{"formula": "monoclinic YAuSe₂", "sg": "Pc", "xc": "DFT-HSE06", "theoretical band gap [eV]": 1.09}
{"formula": "tetragonal SrScAs", "sg": "P4/nmm", "xc": "r²SCAN+rVV10", "mean Bader basin volume (Sr) [Å³]": 30.7, "mean Bader basin volume (Sc) [Å³]": 14.2, "mean Bader basin volume (As) [Å³]": 43.1}
{"formula": "monoclinic Cu₃OF₅", "sg": "Pc", "xc": "DFT-r2SCAN", "nearest neighbours (Cu–O) [Å]": 1.83, "nearest neighbours (Cu–F) [Å]": 1.89}
{"formula": "cubic IrSi₂", "sg": "Fm3̄m", "xc": "DFT-r2SCAN", "elastic constant (C11) [GPa]": 221, "elastic constant (C12) [GPa]": 191, "elastic constant (C44) [GPa]": 43.1}
{"formula": "orthorhombic Zr₃Pd₄P₄", "sg": "Immm", "xc": "DFT-r2SCAN", "interband ε2 (0.5 eV)": 36, "interband ε2 (0.75 eV)": 48, "interband ε2 (1 eV)": 36, "interband ε2 (1.25 eV)": 26, "interband ε2 (1.5 eV)": 22, "interband ε2 (2 eV)": 19}
{"formula": "monoclinic MnTi₄Te₈", "sg": "C2/m", "xc": "r²SCAN+rVV10", "electrons per atom (filled shells, Te 5p)": 4.5, "band centre from the Fermi level (filled shells, Te 5p) [eV]": -3.11}
{"formula": "monoclinic PdRh₂Te₆", "sg": "C2/m", "xc": "r²SCAN+rVV10", "electrons per atom (filled shells, Te 5p)": 4.1, "band centre from the Fermi level (filled shells, Te 5p) [eV]": -3.79}
{"formula": "face-centered cubic lead", "xc": "DFT-r2SCAN", "bulk modulus [GPa]": 44, "observed": "bulk modulus = 42 GPa (298 K)"}
{"formula": "cubic magnesium germanide", "xc": "DFT-r2SCAN", "electrons per atom (filled shells, Ge 4s)": 1.7, "band centre from the valence band top (filled shells, Ge 4s) [eV]": -8.60, "electrons per atom (filled shells, Ge 4p)": 4.7, "band centre from the valence band top (filled shells, Ge 4p) [eV]": -2.32}
{"formula": "V9W4", "sg": "R-3m", "xc": "DFT-r2SCAN", "magnetic moment [μB/atom]": 0.00}
{"formula": "rhombohedral Ag₂Mn(BO₃)₂", "sg": "R3̄", "xc": "r²SCAN + spin-orbit coupling", "magnetic anisotropy constant [MJ/m³]": -0.033, "magnetic anisotropy energy [meV per magnetic atom]": -0.024}
{"formula": "rhombohedral Sr₃ErRhO₆", "sg": "R3̄c", "xc": "DFT-r2SCAN", "bulk modulus [GPa]": 120}
{"formula": "ScRhGe", "sg": "Pnma", "xc": "DFT-r2SCAN", "formation energy [eV/atom]": -1.05}
{"formula": "hexagonal Ba₃SrCa₃", "sg": "P6/mmm", "xc": "DFT-r2SCAN", "plasma frequency [eV]": 1.05, "rms Fermi velocity [×10⁵ m/s]": 1.71, "resistivity times mean free path [×10⁻¹⁶ Ω m²]": 87.2, "lowest plasma frequency [eV]": 0.91, "highest plasma frequency [eV]": 1.28, "resistivity times mean free path along best axis [×10⁻¹⁶ Ω m²]": 62.6}
{"formula": "triclinic C₉H₁₃ClNO₂P", "sg": "P1̄", "xc": "r²SCAN+rVV10", "bulk over shear modulus": 1.69, "longitudinal sound speed [km/s]": 3.44, "transverse sound speed [km/s]": 1.98, "mean sound speed [km/s]": 2.20, "Debye temperature [K]": 305, "minimum lattice thermal conductivity [W/(m K)]": 0.89}
{"formula": "orthorhombic YRu₂B₂", "sg": "Fddd", "xc": "DFT-r2SCAN", "resistivity times mean free path along worst axis [×10⁻¹⁶ Ω m²]": 59.3}
{"formula": "ScO", "sg": "Pmmn", "xc": "DFT-r2SCAN", "interband ε2 (3 eV)": 2.4, "interband ε2 (5 eV)": 3.0}
{"formula": "NaP7", "sg": "I41/acd", "xc": "DFT-r2SCAN", "mean Bader charge (Na) [e]": 0.86, "mean Bader charge (P) [e]": -0.12}
{"formula": "monoclinic C₆H₅Ag₂ClO₅S", "sg": "P2₁/c", "xc": "DFT-HSE06", "theoretical band gap [eV]": 3.60}
{"formula": "monoclinic NiAuZn", "sg": "Cm", "xc": "DFT-r2SCAN", "wavelength (dip in reflectance) [nm]": 480, "reflectance (dip in reflectance) [%]": 53}
{"formula": "Heusler Pd₂HfSn", "xc": "DFT-r2SCAN", "interband ε2 (0.5 eV)": 14, "interband ε2 (0.75 eV)": 12, "interband ε2 (1 eV)": 11, "interband ε2 (1.25 eV)": 19, "interband ε2 (1.5 eV)": 23, "interband ε2 (2 eV)": 20}
{"formula": "SrIn5Ga2", "sg": "Immm", "xc": "DFT-r2SCAN", "resistivity times mean free path along worst axis [×10⁻¹⁶ Ω m²]": 32.0}
{"formula": "BaSrS2", "sg": "P4/nmm", "xc": "r²SCAN+rVV10 shifted to the HSE06 gap", "refractive index at long wavelengths": 2.09, "electronic permittivity": 4.37, "refractive index at 589 nm": 2.18, "birefringence at long wavelengths": 0.001, "birefringence at 589 nm": 0.001, "Abbe number": 16}
{"formula": "Ca3AlP3", "sg": "Cmce", "xc": "DFT-r2SCAN", "volume [Å³/atom]": 23.4}